## Fe$_x$In$_{1-x}$PO$_4$ (x = 0.25) [#63], statistically disordered mixed crystal
r2SCAN+U results
mean sizes of spin moments in atomic spheres (Fe): 4.00 μB

## Ni$_x$Zn$_{1-x}$Pt (x = 0.25) [#123], statistically disordered mixed crystal
r2SCAN results
mean sizes of spin moments in atomic spheres (Ni): 0.96 μB
mean sizes of spin moments in atomic spheres (Pt): 0.07 μB

## Cd$_x$Cr$_{1-x}$Se (x = 0.875) [#186], statistically disordered mixed crystal
r2SCAN+rVV10 results
mean sizes of spin moments in atomic spheres (Cr): 3.45 μB

## Co$_x$Ir$_{1-x}$Al (x = 0.733) [#221], statistically disordered mixed crystal
r2SCAN results
mean sizes of spin moments in atomic spheres (Co): 0.68 μB
mean sizes of spin moments in atomic spheres (Ir): 0.06 μB